{"compound": "WZrN2", "space_group": "#174", "system": "-1% biaxial strain in the (10-10) plane", "method": "GGA-PBE", "density of electronic states g(E) within roughly 0.4 eV on either side of the Fermi level [states/eV per atom]": 0.160, "elastic strain energy [meV atom⁻¹]": 4.183, "average in-plane normal stress (+ tensile, − compressive) [GPa]": -5.575}
{"compound": "Co9S8", "space_group": "Fm-3m", "system": "-1% uniaxial strain along [001]", "method": "LAK", "density of electronic states g(E) within roughly 0.4 eV on either side of the Fermi level [states/eV per atom]": 0.424}
{"compound": "TiZrSe2S2", "space_group": "#156", "system": "+1% biaxial strain in the (0001) plane", "method": "PBE+D3(BJ)", "density of electronic states g(E) within roughly 0.4 eV on either side of the Fermi level [states/eV per atom]": 0.236, "elastic strain energy [meV atom⁻¹]": 1.632, "average in-plane normal stress (+ tensile, − compressive) [GPa]": 1.307}
{"compound": "Ca3SrSi8", "space_group": "#21", "method": "r2SCAN+D4", "remark": "doubtful", "density of electronic states g(E) within roughly 0.4 eV on either side of the Fermi level [states/eV per atom]": 0.256}
{"compound": "HfMo5CN5", "space_group": "P3m1", "system": "-0.75% biaxial strain in the (0001) plane", "method": "GGA-PBE", "density of electronic states g(E) within roughly 0.4 eV on either side of the Fermi level [states/eV per atom]": 0.410, "elastic strain energy [meV atom⁻¹]": 2.384, "average in-plane normal stress (+ tensile, − compressive) [GPa]": -4.786}
{"compound": "OsMnWZr", "space_group": "#119", "method": "LDA", "density of electronic states g(E) within roughly 0.4 eV on either side of the Fermi level [states/eV per atom]": 0.891, "maximum atom-resolved spin moment [Bohr magnetons]": 0.699}
{"compound": "MnRuCo2Pt2Ni2", "space_group": "P4/mmm", "method": "GGA-PBEsol", "density of electronic states g(E) within roughly 0.4 eV on either side of the Fermi level [states/eV per atom]": 1.153, "spin polarization ratio near the Fermi energy [%]": -7.59, "maximum atom-resolved spin moment [Bohr magnetons]": 3.387}
{"compound": "TiCrCN", "space_group": "#47", "system": "+1.5% shear strain between [010] and [001]", "method": "GGA-PBEsol", "density of electronic states g(E) within roughly 0.4 eV on either side of the Fermi level [states/eV per atom]": 0.244, "maximum atom-resolved spin moment [Bohr magnetons]": 2.048, "elastic strain energy [meV atom⁻¹]": 1.190, "shear stress [GPa]": 2.782}
{"compound": "Mo3NbSSe7", "space_group": "#156", "method": "rVV10", "density of electronic states g(E) within roughly 0.4 eV on either side of the Fermi level [states/eV per atom]": 0.218}
{"compound": "Mn2As", "space_group": "#129", "method": "GGA-PBE", "density of electronic states g(E) within roughly 0.4 eV on either side of the Fermi level [states/eV per atom]": 0.930, "maximum atom-resolved spin moment [Bohr magnetons]": 2.324, "experiment": "Mn2As (Cu2Sb (C38) type, P4/nmm): ordered moment 3.7 μB (for Mn, 298 K, A site, neutron diffraction)"}
{"compound": "V3WSeTe7", "space_group": "#6", "system": "-1% biaxial strain in the (001) plane", "method": "rev-vdW-DF2", "density of electronic states g(E) within roughly 0.4 eV on either side of the Fermi level [states/eV per atom]": 0.643, "elastic strain energy [meV atom⁻¹]": 1.944, "average in-plane normal stress (+ tensile, − compressive) [GPa]": -1.317}
{"compound": "ReMo3S8", "space_group": "#187", "system": "at 1.5 GPa", "method": "PBE+D3(BJ)", "density of electronic states g(E) within roughly 0.4 eV on either side of the Fermi level [states/eV per atom]": 0.252}
{"compound": "FeNiO2", "space_group": "C2/m", "method": "revPBE", "remark": "doubtful", "density of electronic states g(E) within roughly 0.4 eV on either side of the Fermi level [states/eV per atom]": 0.779}
{"compound": "MoZrSi4", "space_group": "#3", "method": "revTPSS", "density of electronic states g(E) within roughly 0.4 eV on either side of the Fermi level [states/eV per atom]": 0.312}
{"compound": "HfRu2IrO8", "space_group": "P2/m", "method": "LAK", "density of electronic states g(E) within roughly 0.4 eV on either side of the Fermi level [states/eV per atom]": 0.468}
{"compound": "Au2In6Sn", "space_group": "P-3m1", "system": "P-3m1 order with 33% unlike pairs", "method": "r²SCAN", "remark": "doubtful", "density of electronic states g(E) within roughly 0.4 eV on either side of the Fermi level [states/eV per atom]": 0.316}
{"compound": "WCoP", "space_group": "#62", "system": "+1% uniaxial strain along [010], other dimensions held", "method": "AM05", "density of electronic states g(E) within roughly 0.4 eV on either side of the Fermi level [states/eV per atom]": 0.606}
{"compound": "Mo3TiS4Se4", "space_group": "#25", "system": "+3% biaxial strain in the (010) plane", "method": "rev-vdW-DF2", "remark": "doubtful: the average over energy may be far from the value at the Fermi level itself, and can even change the other way", "density of electronic states g(E) within roughly 0.4 eV on either side of the Fermi level [states/eV per atom]": 0.356}
{"compound": "Pd4GeSi", "space_group": "#174", "method": "GGA-PBEsol", "density of electronic states g(E) within roughly 0.4 eV on either side of the Fermi level [states/eV per atom]": 0.212}
{"compound": "Cu2CdSnO4", "space_group": "P-3m1", "method": "PBEsol+U", "density of electronic states g(E) within roughly 0.4 eV on either side of the Fermi level [states/eV per atom]": 0.365, "spin polarization ratio near the Fermi energy [%]": -29.50, "maximum atom-resolved spin moment [Bohr magnetons]": 0.217}
{"compound": "Ni3CoSi8", "space_group": "#12", "system": "+2% uniaxial strain along [010], other dimensions held", "method": "LDA", "density of electronic states g(E) within roughly 0.4 eV on either side of the Fermi level [states/eV per atom]": 0.207, "elastic strain energy [meV atom⁻¹]": 4.226, "uniaxial stress (tension positive) [GPa]": 5.324}
{"compound": "SnMg14Li", "space_group": "#38", "method": "GGA-PBE", "density of electronic states g(E) within roughly 0.4 eV on either side of the Fermi level [states/eV per atom]": 0.394}
{"compound": "LiInO", "space_group": "#12", "system": "at 8 GPa", "method": "r²SCAN", "density of electronic states g(E) within roughly 0.4 eV on either side of the Fermi level [states/eV per atom]": 0.123}
{"compound": "Sb3AlB2P6", "space_group": "#157", "method": "PBE+D3(BJ)", "density of electronic states g(E) within roughly 0.4 eV on either side of the Fermi level [states/eV per atom]": 0.213}